First-principles data

Formula & Symmetry & Method & Remark & Heat of formation [eV/atom] \\
\hline
Ca2Ag3Au & R-3m & DFT (r2SCAN) & - & -0.37 \\
SnSb2O6 & C2/c & DFT-LDA & - & -1.56 \\
Zr$_{2}$Ir$_{3}$Al$_{2}$ & R-3m, No. 166 & PET-OMat-S (machine-learned potential) & - & -0.83 \\
CaAgO2 & C2/m & MACE-MPA-0 (machine-learned potential) & doubtful & -1.68 \\